Simulation summary

formula & symmetry & system & functional & remark & result \\
\hline
low-density amorphous structure of InGaZnO$_4$ at 5.53 grams per cubic centimetre & - & O atom (bonded to 1 In, 1 Ga and 2 Zn at 1.82 to 2.47 Å), defect-free, quenched sample 1 & r2SCAN & such values missed their lab check; a learned potential made the glass; the sign means little, as η is near 1 & quadrupole coupling C_Q of ¹⁷O -2.63 MHz; field-gradient asymmetry η 0.94 \\
the gas-phase reaction TaCl4(NHMe) → TaCl4 + NHMe & - & - & CCSD(T)//PBE0-D3(BJ) & not checked against measurements & bond dissociation enthalpy at 298 K 336.1 kJ/mol \\
Ru(OH)_ads → Ru_ads + OH_ads on ruthenium (10-15) & - & - & r2SCAN+rVV10//rev-vdW-DF2 & the same calculation in rev-vdW-DF2 missed its lab check & activation barrier from the adsorbed reactant 0.62 eV \\
H at a subsurface interstitial site of the Co/Si-terminated CoSi(100) surface & - & 1.3 H atoms/nm², most stable site up to 2.15 Å deep & r2SCAN+rVV10 on rescaled rev-vdW-DF2 geometries & the same calculation in rev-vdW-DF2 missed its lab check on pure metals; the slab may have a lower magnetic state & energy relative to H on the surface 0.95 eV \\
cubic indium monophosphide & F-43m, cubic & migration of the Li interstitial, path: the lowest for long-range travel, charge +1 & HSE06 & the same calculation in r2SCAN missed its lab check & migration volume (positive if pressure raises the barrier) 1.2 Å³; slope of the migration barrier with tensile biaxial strain in the (001) plane -5 meV/%; slope of the migration barrier with tensile strain under uniaxial stress along [110] (minimum over orientations) -8 meV/%; slope of the migration barrier with tensile strain under uniaxial stress along [110] (maximum over orientations) 4 meV/% \\
wurtzite AlN carrying Hf on the cation sublattice at 8.33% site occupancy and C on the anion sublattice at 8.33% site occupancy & - & stress-free, one quasi-random Al44Hf4C4N44 cell, single domain & LDA & the same calculation in r2SCAN+rVV10 missed its lab check & piezoelectric constant d33 9.5 pm/V; piezoelectric constant d31 -3.5 pm/V; piezoelectric constant d15 -2.4 pm/V; piezoelectric constant d33,f of a clamped film (along c) 7.00 pm/V \\
reaction Mo(PhEt)2* → Mo(cyclo[C(CHCH3)CHCHCHCHCH])(PhEt)* + H* on Mo(110) & - & PhEt: ethylbenzene & r2SCAN+rVV10//rev-vdW-DF2 & the same calculation in rev-vdW-DF2 missed its lab check & activation barrier from the adsorbed reactant 0.40 eV; energy of the transition state relative to the gas-phase reactant -2.12 eV \\
H$_2$ on non-crystalline Si$_3$N$_4$ with surface densities of 4.3 NH$_2$ and 4.3 NH per nm² & - & coverage 0.86 per nm², intact & r2SCAN+rVV10 & one small patch, and a learned potential made the glass; the surface is metastable, as it has a lower form & shortest nonbonded distance from adsorbate H to surface N 2.59 Å; largest change in H-H bond length on adsorption 0.008 Å \\
Ir(111), with a quarter layer of O in fcc hollows (2×2), after adsorbing 15.7 Cl per nm² & - & 1.02 nm² cell & r2SCAN+rVV10 & a rebuilt layer, which a real surface needn't reach; from a provisional projection & mean Cl-Ir ICOHP (added Cl bonded to 1 Ir) -3.85 eV; mean Cl-Ir bond order ICOBI (added Cl bonded to 1 Ir) 0.66 \\
elementary step *Al(CH$_3$CH(CH$_2$)CH$_3$)Cl → *Al(CH$_3$CH(CH$_2$)CH$_3$) + *Cl on the Al termination of Al$_3$Ta(110) & - & - & r2SCAN+rVV10//rev-vdW-DF2 & the same calculation in rev-vdW-DF2 missed its lab check; no saddle was found on the path; the top lies below the separated reactants or products & energy of the proposed path's top above the adsorbed reactant 0.41 eV \\
gaseous PO(OMe)2 & - & name: dimethoxooxophosphorus & binary-encounter-Bethe (BEB) theory on Hartree-Fock orbitals with an ωB97M-V threshold & not checked against measurements & peak total electron-impact ionization cross section 11.9 Å²; electron energy at the peak of the ionization cross section 89 eV \\
gas-phase dissociation SeH(SMe) → SeH + SMe & - & - & CCSD(T)//ωB97X-D3(BJ) & not checked against measurements & bond dissociation energy at 0 K 2.30 eV \\
4H-carborundum & - & point defect $\mathrm{Ni_{C}}$, on the 2a site with 4 Si neighbours at a mean 1.89 Å, in the growth that favours it most, with chemical potentials relative to the elements of -0.63 eV for Ni and -0.28 eV for C & r2SCAN with HSE06 band edges & not checked against measurements & formation energy with Fermi level at valence band top (charge +2) 2.00 eV; formation energy with Fermi level at valence band top (charge +1) 3.52 eV; formation energy with Fermi level at valence band top (charge 0) 5.56 eV; formation energy with Fermi level at valence band top (charge -1) 8.36 eV; formation energy with Fermi level at valence band top (charge -2) 11.59 eV; formation energy with Fermi level in mid gap 5.09 eV \\
Ce-doped monoclinic ZrO$_2$ (P21/c) with 6.25% of cation sites substituted & - & clamped to the polar phase's (111) plane at +1% biaxial strain, in its own lowest orientation, one quasi-random Zr30Ce2O64 cell & PBEsol & not checked against measurements & mean static permittivity (at fixed strain) 23.2; static permittivity normal to the film (at fixed strain, with its long axis at about 55° to the film's normal, its twofold axis at about 55° to the film's normal and the normal within its obtuse angle) 24.4; mean optical permittivity 5.67; lowest principal static permittivity (at fixed strain) 20.6; middle principal static permittivity (at fixed strain) 23.8; highest principal static permittivity (at fixed strain) 25.4 \\
a-InGaZnO (In:Ga:Zn = 1:2:1) & - & In atom (bonded to 5 O; 3.47 Å from the defect) at interstitial H (charge +1; as a hydroxyl; nearest metals In at 2.7 Å, Ga at 2.9 Å, In at 2.9 Å, Ga at 3.2 Å and Ga at 3.3 Å) & r2SCAN & such values missed their lab check, which had only other elements; a learned potential made the glass; includes a lasting rearrangement of the glass & quadrupole coupling C_Q of ¹¹⁵In 223 MHz; field-gradient asymmetry η 0.73 \\
aqueous Si(OSiH$_3$)$_2$(NH$_2$)-OSiH$_3$ + HF + H$_3$O⁺ reaction (Si–O cleavage, silicon oxynitride cluster model) & - & 3 further explicit waters, etchant at 1 mol/L, its parts already together, associative path & ωB97M-V/C-PCM//B3LYP-D4 & this method missed its lab check; probably overstates the barrier, as another protonated group would leave first & Gibbs energy barrier at 25 °C (largest rise from the reactants or any minimum reached first) 35.0 kJ/mol; log10 of the Eyring rate per bond in s⁻¹ (25 °C, 1 mol/L of preassociated etchant) 6.7 \\
a-InGaZnO (In:Ga:Zn = 2:1:3) & - & Ga atom (bonded to 4 O at 1.83 to 1.87 Å), defect-free, quenched sample 1 & r2SCAN & such values missed their lab check; a learned potential made the glass & quadrupole coupling C_Q of ⁷¹Ga 11.6 MHz; field-gradient asymmetry η 0.57 \\
surface site with coordination number 5 on α-AlF$_3$(01-12) & - & ligand transfer F* + BBr3 → Br* + BFBr2, which hands Br to a top Al atom (originally bonded to 5 F), 1.92 nm² cell & ωB97M-V//r2SCAN+rVV10 & not checked against measurements & adsorption energy before reaction (negative if bound) -1.13 eV; reaction energy (from the separated reactants to the adsorbed products, before desorption) -1.39 eV \\
Pd_2 on clean α-Al$_2$O$_3$(0001) & - & lowest form found, unreacted with the surface & PBEsol & the same calculation in r2SCAN+rVV10 missed its lab check; the flat form isn't level & binding energy per atom against isolated adatoms (positive if bound) 0.43 eV; energy to detach one atom as an isolated adatom 0.85 eV; energy per atom relative to the bulk metal 2.32 eV; binding energy per atom against free atoms (positive if bound) 2.13 eV \\
bare W(110) & - & reaction MoCl5 → MoCl4* + Cl* at a full inhibitor layer of 1-hexyne (bound by BuCCH → C6H9* + ½ H2; 5.4 per nm²), less one molecule per cell,, 1.48 nm² cell & r2SCAN+rVV10 & not checked against measurements; an unconfirmed saddle; other bonds change too; the inhibitors move aside, over an unknown barrier; the top may be a constrained point on the way into the layer & transition-state energy (relative to the separated reactants) -0.87 eV; shift of the transition-state energy by the inhibitor (inhibited less uninhibited surface, each at its best site) 5.89 eV \\
Cd_Sn in free-standing monolayer 1T-SnS$_2$ & - & - & HSE06 & the defect holds the carrier little better than the perfect sheet does; the same atoms are lower as another defect; such values missed their lab check & transition level above valence band (+2/+1) -0.14 eV; transition level below conduction band (+2/+1) 2.66 eV; transition level relative to the vacuum level (+2/+1) -7.58 eV \\
wurtzite AlN alloyed with Ca and Zr at 16.7% and 16.7% of the cation sites, respectively & - & (0001) film at -2% biaxial strain, one quasi-random Al32Ca8Zr8N48 cell & r2SCAN+rVV10 & not checked against measurements & longitudinal sound speed along c at open circuit 8.60 km/s \\
CH$_3$C(CH$_2$)OH adsorbate on Rh(111) & - & - & r2SCAN+rVV10//rev-vdW-DF2 & the same calculation in rev-vdW-DF2 missed its lab check; the slab's lower magnetic state isn't used & adsorption energy (negative if bound) -1.64 eV; formation energy (against CH4(g), H2O(g) and H2(g)) 2.08 eV \\
clean TiN(100) & - & N atom (bonded to 2 C and Si) of intact adsorbed SiH(NMe2)3, coverage 0.86 per nm² & r2SCAN ΔSCF on r2SCAN+rVV10 geometries & its lab check passed, but had no case like this; the hole is probably overscreened in this small cell & core-level N 1s binding energy (from the Fermi level, calibrated to one measured line) 399.45 eV; core-level N 1s binding-energy shift (relative to the substrate's own line) 2.23 eV; final-state (screening) part of the N 1s shift (relative to the substrate's own line) 1.90 eV \\